Computed values

compound	space group	theory	length of lattice vector a [Å]	lattice constant b [Å]	unit-cell parameter c [Å]
K2SeS2	Cc	r²SCAN	7.404	10.08	7.501